Ru3Te8 (R-3), neutral interstitial ruthenium (Ru_i), 33-atom supercell, Ru-rich conditions by vdW-DF2 (remark: doubtful: it includes the strain energy of another functional's geometry) → defect formation enthalpy ΔH_f -1.11 eV
Na2BeGeSe4 (I-4), neutral selenium on the sodium site (Se_Na) (site 2 of 2), pure-element reservoirs, 32-atom supercell by TM (remark: doubtful: it includes the strain energy of another functional's geometry) → defect formation enthalpy ΔH_f 3.80 eV
AgGaSe2O8 (C2/m), neutral gallium monovacancy (V_Ga), pure-element reservoirs, 48-atom supercell by r²SCAN-L (remark: doubtful: it includes the strain energy of another functional's geometry) → defect formation enthalpy ΔH_f 7.23 eV
Sr2NiGe2 (C2/m), neutral Sr vacancy (8-fold site), 30-atom cell, from the pure elements by PET-OMat-S (machine-learned potential) → defect formation enthalpy ΔH_f 2.15 eV
Ca2CoPt3Si4 (P-4m2), neutral silicon monovacancy (V_Si) (site 2 of 3), pure-element reservoirs, 30-atom supercell by r2SCAN → defect formation enthalpy ΔH_f 1.24 eV
Cd2STe (R3m), neutral copper in an interstitial position (Cu_i), pure-element reservoirs, 48-atom supercell by LDA (remark: doubtful: it includes the strain energy of another functional's geometry) → defect formation enthalpy ΔH_f 1.46 eV
Sr3Bi2S4Te2 (R-3m), neutral sulfur monovacancy (V_S) (next to 6 Sr), pure-element reservoirs, 33-atom supercell by r²SCAN+D3(BJ)-ATM → defect formation enthalpy ΔH_f 5.50 eV
B3N2As (P3m1), neutral nitrogen monovacancy (V_N) (site 3 of 4), pure-element reservoirs, 48-atom supercell by r2SCAN → defect formation enthalpy ΔH_f 5.71 eV
Sc5In3N8 (Pmmm), neutral Sc vacancy (site 2 of 2), 32-atom cell, from the pure elements by PBEsol → defect formation enthalpy ΔH_f 9.26 eV
SrCuP (P-6m2), neutral phosphorus monovacancy (V_P), pure-element reservoirs, 24-atom supercell by AM05 (remark: doubtful: it includes the strain energy of another functional's geometry) → defect formation enthalpy ΔH_f 3.29 eV
CoCN2 (P63/mmc), neutral cobalt monovacancy (V_Co), pure-element reservoirs, 32-atom supercell by r²SCAN+rVV10 (remark: doubtful: it includes the strain energy of another functional's geometry) → defect formation enthalpy ΔH_f -0.65 eV
Na3Ca2BiO6 (Fddd), neutral interstitial calcium (Ca_i), pure-element reservoirs, 24-atom supercell by WC → defect formation enthalpy ΔH_f -2.74 eV
CaH2CdO2Cl2 (P3m1), neutral calcium on the cadmium site (Ca_Cd), pure-element reservoirs, 32-atom supercell by LDA (remark: doubtful: it includes the strain energy of another functional's geometry) → defect formation enthalpy ΔH_f -4.57 eV
Ga4Al3P7 (Imm2), neutral aluminum monovacancy (V_Al) (site 2 of 2), pure-element reservoirs, 28-atom supercell by PBEsol (remark: doubtful) → defect formation enthalpy ΔH_f 4.82 eV
Y6RhTe2 (P31m), neutral interstitial rhodium (Rh_i), pure-element reservoirs, 27-atom supercell by PET-MAD-S 1.6 (machine-learned potential) → defect formation enthalpy ΔH_f 0.26 eV
ScBiSe (P4/nmm), neutral Bi-on-Se antisite, 24-atom cell, from the pure elements by HSE06 (remark: doubtful: it includes the strain energy of another functional's geometry) → defect formation enthalpy ΔH_f 1.90 eV
Ba2TiRuO6 (I4/mmm), neutral titanium on the barium site (Ti_Ba), pure-element reservoirs, 30-atom supercell by PBEsol → defect formation enthalpy ΔH_f 1.67 eV
AlBP2 (Pmn21), neutral P vacancy (4-fold site), 32-atom cell, from the pure elements by PET-OMat-S (machine-learned potential) → defect formation enthalpy ΔH_f 1.82 eV
CrCuAl2 (P4/mmm), neutral aluminum on the chromium site (Al_Cr), pure-element reservoirs, 32-atom supercell by LDA (remark: doubtful: it includes the strain energy of another functional's geometry) → defect formation enthalpy ΔH_f 0.65 eV
ScCoH3 (Cmcm), neutral H interstitial, 40-atom cell, from the pure elements by HSE06 (remark: doubtful: it includes the strain energy of another functional's geometry) → defect formation enthalpy ΔH_f -2.71 eV
ZrTa2MoS8 (Pmm2), neutral S vacancy (next to 2 Mo and 1 Ta), 24-atom cell, from the pure elements by PBEsol (remark: doubtful: it includes the strain energy of another functional's geometry) → defect formation enthalpy ΔH_f 3.17 eV
HfTi6SiC4 (P-6m2), neutral titanium monovacancy (V_Ti) (site 3 of 3), pure-element reservoirs, 48-atom supercell by HSE06 (remark: doubtful: it includes the strain energy of another functional's geometry) → defect formation enthalpy ΔH_f 7.97 eV
NbCu2 (P63/mmc), neutral copper monovacancy (V_Cu) (site 1 of 2), 36-atom supercell, Cu-rich conditions by r²SCAN+SOC (remark: doubtful: it includes the strain energy of another functional's geometry) → defect formation enthalpy ΔH_f 1.55 eV
WMoS3Se, neutral S-on-W antisite in a sheet, 36-atom cell, from the pure elements by PET-MAD-S 1.6 (machine-learned potential) → defect formation enthalpy ΔH_f 5.49 eV
SrIr4Zn8 (C2/m), neutral iridium on the zinc site (Ir_Zn) (next to 4 Ir and 6 Zn), pure-element reservoirs, 26-atom supercell by r2SCAN → defect formation enthalpy ΔH_f 0.65 eV
LaPdNiSb2 (P4/nmm), neutral nickel monovacancy (V_Ni), pure-element reservoirs, 30-atom supercell by MACE-MPA-0 (machine-learned potential) → defect formation enthalpy ΔH_f 0.60 eV
YRh3P (I4mm), neutral yttrium monovacancy (V_Y), pure-element reservoirs, 25-atom supercell by HSE06 (remark: doubtful: it includes the strain energy of another functional's geometry) → defect formation enthalpy ΔH_f 5.79 eV
Ba2CaRuO6 (I4/m), neutral oxygen monovacancy (V_O) (site 1 of 2), pure-element reservoirs, 30-atom supercell by r2SCAN (remark: not the ground state; doubtful: it includes the strain energy of another functional's geometry) → defect formation enthalpy ΔH_f 2.78 eV
Cd5ZnSe5Te (Pmm2), neutral selenium monovacancy (V_Se) (site 4 of 5), pure-element reservoirs, 24-atom supercell by optB88-vdW (remark: doubtful: it includes the strain energy of another functional's geometry) → defect formation enthalpy ΔH_f 2.35 eV
Mo9Pt2Ag (P2/m), neutral platinum monovacancy (V_Pt), pure-element reservoirs, 24-atom supercell by PET-OMat-S (machine-learned potential) → defect formation enthalpy ΔH_f 3.67 eV
Hf2TiRh2NiAl3 (Amm2), neutral aluminum on the rhodium site (Al_Rh), pure-element reservoirs, 27-atom supercell by r²SCAN+SOC (remark: doubtful: it includes the strain energy of another functional's geometry) → defect formation enthalpy ΔH_f 1.37 eV
La2SnI2 (P-3m1), neutral Sn vacancy, 35-atom cell, from the pure elements by HSE06+D3(BJ) (remark: doubtful: it includes the strain energy of another functional's geometry) → defect formation enthalpy ΔH_f 3.25 eV